formula  space group  system  theory  remark  result
Pca2_1 HfO2 (001) slab in vacuum (6 cation layers)  -  c as the polar axis, (1×2) cell, adsorbates: 2 OH⁻ (positive face) and 2 H⁺ (negative face), defects per 52 Å² cell: 1 Mg_Hf and 1 V_O, dopant site: outermost cation layer at the negative polar face  PBEsol on r2SCAN+rVV10 geometries  not checked against measurements; sensitive to the arrangement of H  doping-induced change in the vacuum level difference (positive polar surface minus negative polar surface) -0.09 eV
reactant-side complex in the gas-phase protolytic ligand exchange MoCl5 + (CH3)2NNH2 → Mo(CH3N(CH3)NH)Cl4 + HCl  -  total electron spin 1/2  ωB97M-V//ωB97X-D3(BJ)  not checked against measurements  ΔH(298 K) relative to separated reactants -113.7 kJ mol⁻¹
amorphous InGaZnO4 (a-InGaZnO4)  -  O atom (neighbours In at 2.05 Å (which has 6 O), In at 2.12 Å (5 O), In at 2.13 Å (6 O)), defect-free, melt-quenched sample 6, broadened by 1 eV, energy scale aligned to the experimental peak of ZnO  r2SCAN with half a core hole  such values missed their lab check; a learned potential made the glass  oxygen K-edge XAS onset (0.25 Mb cross-section threshold) 531.16 eV; O K-edge XAS centroid (528–548 eV) 538.37 eV; X-ray absorption peak energy Ep (O K edge, 1st of 3 peaks) 532.7 eV; energy of the 2nd of 3 peaks in the O K-edge XANES 538.4 eV; position of the 3rd of 3 oxygen K-edge X-ray absorption peaks 546.5 eV
dried amorphous SiO2, with strained, exposed Si and 1.4 free OH per nm²  -  I atom (in HfI4; bonded to Hf; one of 3 alike) of reacted HfI4 (inserted into a surface Si-O bond), coverage 0.69 per nm²  HSE06 ΔSCF on r2SCAN+rVV10 geometries  its lab check passed, but had no case like this; one small patch, and a learned potential made the glass; the surface is metastable, as it has a lower form; other products may be lower  I 3d5/2 BE (vs. E_vac of the adsorbate-free surface, one-point calibration to experiment) 625.36 eV
the gas-phase dissociative electron attachment e⁻ + SiCl2 → SiCl⁻ + Cl  -  -  PBE0-D3(BJ)//ωB97X-D3(BJ)  not checked against measurements  Eth (thermochemical, 0 K) 3.10 eV
gas-phase reaction Ta(NEtMe)5 → Ta(NHMe)(NEtMe)4 + C2H4  -  -  transition-state theory on ωB97M(2)//PBE0-D3(BJ)  not checked against measurements  log10 of the first-order rate coefficient at the high-pressure limit, in s⁻¹, at 200 °C -16.8; log10 of the first-order rate coefficient at the high-pressure limit, in s⁻¹, at 300 °C -11.5; log10 of the first-order rate coefficient at the high-pressure limit, in s⁻¹, at 400 °C -7.8
gas-phase reaction V(SiMe3)Cl3 → VCl3 + SiMe3  -  -  a collision-limit estimate on ωB97M(2)//PBE0-D3(BJ)  not checked against measurements  log10 of the upper-bound first-order rate constant (s⁻¹) in the high-pressure limit at 200 °C -1.4; log10 of the upper-bound first-order rate constant (s⁻¹) in the high-pressure limit at 300 °C 2.2; log10 of the upper-bound first-order rate constant (s⁻¹) in the high-pressure limit at 400 °C 4.7
gas-phase reaction Rh(dmap)3 + NH3 → Rh(NH2)(dmap)2 + Hdmap  -  dmap: 1-dimethylamino-2-propoxo  transition-state theory on ωB97M-V//PBE0-D3(BJ)  not checked against measurements; the saddle lies below the separated products; the reactants first form a complex; the barrier from the reactants' complex may be much higher  log10(k_obs/s⁻¹) under pseudo-first-order conditions, 100 Pa co-reactant, 200 °C 3.1; log10(k_obs/s⁻¹) under pseudo-first-order conditions, 100 Pa co-reactant, 300 °C 3.0; log10(k_obs/s⁻¹) under pseudo-first-order conditions, 100 Pa co-reactant, 400 °C 2.9
non-crystalline In-Ga oxide of metal composition In:Ga = 3:1  -  In atom (neighbours O at 2.08, 2.11, 2.16, 2.17 and 2.30 Å; nearest metal In at 3.33 Å; 2.34 Å from the defect) at an O vacancy (charge +1; the missing O was bonded to 3 In; nearest metals In at 2.1 Å, In at 2.3 Å, In at 2.4 Å, In at 2.8 Å and Ga at 3.7 Å)  HSE06 on r2SCAN geometries  a learned potential made the glass; it may ionize in a larger cell; this form is never the stable one in HSE06  integrated s spin density within the atom's PAW sphere 0.024 electrons; p contribution to the atom's net spin in its projector augmented-wave (PAW) sphere 0.018 electrons; d-projected spin population within the atomic PAW sphere 0.006 electrons
gallium(III) arsenide (GaAs)  No. 216  ordered Sc-for-Ga substitution (1 per 8 Ga sites), F-43m Ga7ScAs8 simulation cell, zero net charge  RPBE  -  average lattice constant a (per host unit cell) 5.866 Å
hafnium zirconate (HfZrO4)  No. 7  N_i, polar orthorhombic phase, alternating Hf/Zr (001) layers, charge state -1, O site coordinated by 2 Zr (2.04–2.16 Å) and 1 Hf (2.13 Å)  r2SCAN  -  Bader effective charge of an individual O atom at a distance of 2.8 Å from the defect center -1.32 e; Bader effective charge of an individual O atom at a distance of 2.9 Å from the defect center -1.31 e; mean Bader charge per atom for 2 O atoms lying 3.0 Å from the defect center -1.33 e; Bader effective charge of an individual Hf atom at a distance of 3.0 Å from the defect center 2.66 e; mean Bader charge per atom for 3 O atoms lying 3.2 Å from the defect center -1.32 e; Bader effective charge of an individual O atom at a distance of 4.2 Å from the defect center -1.35 e
La on Hf's site in a stack of monoclinic HfO2(001) between TaC(001) electrodes  -  8.4 Å from the electrode's outer plane at interface 1, in the monoclinic HfO2, at a site bonded to 7 O, 7.5×10¹³ per cm²  HSE06  one site in one model; a hybrid's energy for a metal is a doubtful reference; not checked against measurements  energy of formation with respect to double hexagonal close-packed lanthanum and hexagonal close-packed hafnium, with the Fermi level set by the electrode 0.18 eV
beta-Si3N4  P63/m  Sb on N's site, on the N site with 3 Si neighbours at a mean 1.74 Å, net spin 0 μB at charge +2 and 1 μB at charge +1, in a metastable form at charge +2  DD-r2SCAN  it has rearranged away from the named sites; one charge is never the lowest (negative U); such values missed their lab check  vertical emission energy for radiative electron capture at charge state +2 3.31 eV; E_abs for electron photoemission to the conduction band from q = +1 (vertical) 5.89 eV; Eem^vert (h⁺ capture, initial q = +1) 1.06 eV; Franck-Condon photoionization energy for hole release from charge +2 3.64 eV
the gas-phase dissociative ionization e⁻ + Rh(C5Me5) → Rh⁺ + C5Me5 + 2 e⁻  -  -  PBE0-D3(BJ)//ωB97X-D3(BJ)  not checked against measurements; an atom's spin-orbit lowering may be too small  Eth (thermochemical, 0 K) 10.35 eV
aqueous cleavage of the Si-O bond of SiF3-OSO2OH (a cluster model of SiO2 in sulfuric acid) by acid hydrolysis with H3O⁺  -  with 3 extra explicit water molecules and 1 M etchant, via an associative route  LC-ωPBE-D3(BJ)/SMD//B3LYP-D4  this method missed its lab check; probably too high, as the hydronium must stay beside the bond  TS4 Gibbs energy ΔG referenced to the separate reactants at 25 °C (Si–O bond rupture) 12.0 kJ mol⁻¹; relative free energy of the product complex (PC) at 25 °C, with the sum of the isolated reactants set to zero -4.3 kJ mol⁻¹
LN (LiNbO3)  No. 161  LiNbO3 prototype, [10-11] tensile loading, all other stresses zero  r2SCAN  the structure may change to another form before the highest stress; past the first instability in r2SCAN  length of the most stretched Li–O bond at 10% tensile strain 2.581 Å; length of the most stretched Li–O bond at 11.2% tensile strain 2.734 Å; length of the most stretched Li–O bond at 12.5% tensile strain 2.870 Å; length of the most stretched Li–O bond at 15% tensile strain 3.068 Å; length of the most stretched Li–O bond at 17.5% tensile strain 3.243 Å; length of the most stretched Li–O bond at 20% tensile strain 3.341 Å